{"compound": "rhombohedral BiFeO3", "space_group": "R3c", "system": "+1.5% biaxial strain in the (0001) plane", "method": "DFT-PBE", "computed bandgap energy [eV]": 1.04}
{"compound": "tantalum vanadium oxide TaVO5", "space_group": "I4mm", "system": "at the lattice parameters of TaNbO5", "method": "WC", "remark": "doubtful: the gap is so narrow that the bands may be crossed or inverted", "computed bandgap energy [eV]": 0.04}
{"compound": "VAsH", "space_group": "P3m1", "method": "PBE+D2", "computed bandgap energy [eV]": 0.00}
{"compound": "yttrium lutetium aluminum oxide YLuAl2O6", "space_group": "P-3m1", "method": "optB88-vdW", "computed bandgap energy [eV]": 3.71}